Calculated properties

crystal & symmetry & method & result \\
\hline
anti-Ruddlesden-Popper Sr4Sb2O & - & r²SCAN+rVV10 & stiffness matrix element C11 98.3 GPa; stiffness matrix element C12 22.0 GPa; stiffness matrix element C13 24.6 GPa; stiffness matrix element C33 83.2 GPa; stiffness matrix element C44 27.3 GPa; stiffness matrix element C66 36.3 GPa \\
holmium dihydride & No. 225 & r²SCAN & stiffness matrix element C11 146 GPa; stiffness matrix element C12 63.6 GPa; stiffness matrix element C44 79.4 GPa \\
V3NiPt4 & Pmmm & r²SCAN & stiffness matrix element C44 135 GPa; stiffness matrix element C55 175 GPa; stiffness matrix element C66 143 GPa \\
CaAlTeO6 & P-31c & r²SCAN & stiffness matrix element C11 244 GPa; stiffness matrix element C12 114 GPa; stiffness matrix element C13 68.0 GPa; stiffness matrix element C33 115 GPa; stiffness matrix element C44 39.4 GPa; stiffness matrix element C15 5.7 GPa \\
Ga2ZnSr4 & No. 139 & r²SCAN & stiffness matrix element C11 50.4 GPa; stiffness matrix element C12 18.0 GPa; stiffness matrix element C13 12.7 GPa; stiffness matrix element C33 48.8 GPa; stiffness matrix element C44 19.2 GPa; stiffness matrix element C66 17.6 GPa \\
Ti4C3O & R-3m & r²SCAN & stiffness matrix element C11 479 GPa; stiffness matrix element C12 137 GPa; stiffness matrix element C13 125 GPa; stiffness matrix element C33 450 GPa; stiffness matrix element C44 151 GPa; stiffness matrix element C14 10.2 GPa \\
Cu8Ni4La & No. 139 & r²SCAN & stiffness matrix element C11 254 GPa; stiffness matrix element C12 60.6 GPa; stiffness matrix element C13 108 GPa; stiffness matrix element C33 235 GPa; stiffness matrix element C44 42.4 GPa; stiffness matrix element C66 27.0 GPa \\
Sc3TiNi8 & R3m & r²SCAN & stiffness matrix element C11 280 GPa; stiffness matrix element C12 114 GPa; stiffness matrix element C13 103 GPa; stiffness matrix element C33 289 GPa; stiffness matrix element C44 71.3 GPa; stiffness matrix element C14 -15.6 GPa \\
Al2Ir2CoMnZr2 & No. 115 & r²SCAN & stiffness matrix element C11 281 GPa; stiffness matrix element C12 87.3 GPa; stiffness matrix element C13 143 GPa; stiffness matrix element C33 216 GPa; stiffness matrix element C44 101 GPa; stiffness matrix element C66 51.5 GPa \\
FeLu2C4 & No. 72 & r²SCAN & stiffness matrix element C44 61.1 GPa; stiffness matrix element C55 82.6 GPa; stiffness matrix element C66 46.5 GPa \\
AlIn4Mg3Sr2 & No. 115 & r²SCAN & stiffness matrix element C11 65.3 GPa; stiffness matrix element C12 24.7 GPa; stiffness matrix element C13 29.7 GPa; stiffness matrix element C33 68.9 GPa; stiffness matrix element C44 24.3 GPa; stiffness matrix element C66 27.8 GPa \\
CoPt5 & Amm2 & r²SCAN & stiffness matrix element C44 95.6 GPa; stiffness matrix element C55 -0.7 GPa; stiffness matrix element C66 76.0 GPa \\